DFT results

Calculations on the etch step (*Si)2(*SiH)SnF + HF(g) → (*Si)(*SiH)SnF2 + *SiH (HF breaking the Sn-Si back bond; Sn in place of the reacting Si atom) on Si(100)-(2×1), with one H on each dimer atom (1.18 nm² cell) with HSE06-D3(BJ)//r2SCAN+rVV10 (remark: not checked against measurements) yield an energy of adsorption before reaction (negative = favourable) of -0.56 eV and a ΔE_rxn from isolated reactants to product of 0.16 eV.

Calculations on the etch step (*Ge)2GeCl2 + HCl(g) → (*Ge)GeCl3 + *GeH (HCl breaking the Ge-Ge back bond; once the site has reacted with 1 Cl2) on Ge(100)-(2×1), with one Cl on each dimer atom (1.28 nm² cell) with RPBE//r2SCAN+rVV10 (remark: not checked against measurements; includes the strain of a crowded layer) yield an adsorption energy of the reactant in the initial state, negative when bound of 0.07 eV and a reaction energy referenced to the separated reactants of 0.13 eV.

With RPBE//r2SCAN+rVV10, we obtain for the reaction O-Zr(NEtMe)3* + NH3 → O-Zr(NH2)(NEtMe)2* + HNEtMe (co-reactant's ligand exchange; following O-H* + Zr(NEtMe)4 → O-Zr(NEtMe)3* + HNEtMe; the grafted Zr is bonded to one O and one OH of the surface) on α-cristobalite SiO2(101) with 4.9 single silanols per nm² (1.63 nm² cell) (remark: not checked against measurements) a ΔE_ads before reaction (negative if bound) of -0.21 eV, an E_rxn (separated products vs. separated reactants) of -0.32 eV, an E(separated products, best site found) − E(separated reactants) of -0.61 eV, a reaction energy ΔE, separated reactants → adsorbed products (before desorption) of 0.02 eV and an E_des of the gaseous product of -0.35 eV.

With r2SCAN+rVV10, we obtain for the reaction SiH2Cl2(g) → SiHCl2* + H* (dissociative adsorption) at the two atoms of one dimer (bare Si and bare Si) on clean Ge(001)-2×1, with its top layer of Si (2.56 nm² cell) (remark: not checked against measurements) a ΔE_ads before reaction (negative if bound) of -0.43 eV and an energy of reaction, from isolated reactants to product of -2.40 eV.

Calculations on the reaction Al(CH3)3(g) → Al(CH3)2* + CH3* (dissociative adsorption; Al(CH3)2 goes to the C atom and CH3 to the Si atom) at an atom of a step's edge and the lower terrace's nearest (bare C and bare Si) on otherwise hydrogen-terminated 4H-SiC(0001) surface with steps one bilayer high (2.62 nm² simulation cell) with RPBE//r2SCAN+rVV10 (remark: not checked against measurements) yield a ΔE_ads before reaction (negative if bound) of 0.21 eV and an energy of reaction, from isolated reactants to product of -2.23 eV.

With HSE06-D3(BJ)//r2SCAN+rVV10, we obtain for the etch step (*N)2(*NH)SiF + HCOOH(g) → (*N)2SiF(OCHO)···*NH2 (HCOOH adding across the Si-N back bond (to *NH)) on β-Si3N4(0001) with 6.0 NH2 and 6.0 NH per nm² (1.50 nm² cell) (remark: not checked against measurements) an adsorption energy of the reactant in the initial state, negative when bound of -0.66 eV, a reaction energy referenced to the separated reactants of 0.50 eV and a reaction energy relative to the separated reactants, at the most favorable site found of 0.45 eV.

With ωB97M-V//r2SCAN+rVV10, we obtain for the etch step *HfCl + HCl(g) → *HfCl-Cl + H (on 1 O) (HCl splitting its H-Cl bond; once the site has reacted with 1 HCl) on bare m-HfO₂(001) surface (in-plane supercell area: 1.06 nm2) (remark: not checked against measurements; the surface is metastable, as it has a lower form) an adsorption energy of the reactant in the initial state, negative when bound of -0.30 eV and a reaction energy referenced to the separated reactants of -1.16 eV.

Calculations on the etch step *Ga + *OH + HF(g) → *Ga-F + H2O(g) (HF turning OH into H2O) on GaAs(110), with one OH on each top Ga and one H on each top As (in-plane supercell area: 1.35 nm2) with r2SCAN+rVV10 (remark: not checked against measurements; the surface is metastable, as it has a lower form) yield an adsorption energy of the reactant in the initial state, negative when bound of -0.89 eV, a reaction energy at infinite separation of both reactants and products of -0.40 eV, a reaction energy before product desorption, relative to the separated reactants of -1.00 eV and a desorption energy (E_des) of the gas-phase product of 0.60 eV.

With RPBE//r2SCAN+rVV10, we obtain for the ligand transfer F* + SOCl2 → Cl* + SOFCl, which hands Cl to a top In atom (originally bonded to 3 O and 3 F) on fluorinated (111) surface of cubic bixbyite In₂O₃, 3.4 F atoms/nm² (in-plane supercell area: 1.78 nm2) (remark: not checked against measurements) an adsorption energy of the reactant in the initial state, negative when bound of 0.24 eV, a reaction energy before product desorption, relative to the separated reactants of 1.41 eV and an energy of reaction from isolated reactants to desorbed products, with the surface in its most stable structure found of -0.17 eV.

Calculations on the ligand transfer O* + SOCl2 → O-SOCl* + Cl*, which hands Cl to a top Zn atom (originally bonded to 3 O) on bare wurtzite ZnO(10-10) (1.34 nm² cell) with RPBE//r2SCAN+rVV10 (remark: not checked against measurements) yield an adsorption energy of the reactant in the initial state, negative when bound of 0.02 eV, a reaction energy referenced to the separated reactants of -1.69 eV and a reaction energy relative to the separated reactants, at the most favorable site found of -1.84 eV.

With r2SCAN+rVV10, we obtain for the reaction Ge2H6(g) → GeH3* + GeH3* (dissociative adsorption) at the two atoms of one dimer (bare Si and bare Si) on hydrogen-covered Si(001)-(2×1) surface, apart from the reaction site, with one gallium atom in the nearest equivalent top-layer site that has no bond to the reaction site (no H bonded to Ga, surface unit cell of 2.36 nm²) (remark: not checked against measurements) a ΔE_ads before reaction (negative if bound) of -0.64 eV and an energy of reaction, from isolated reactants to product of -2.70 eV.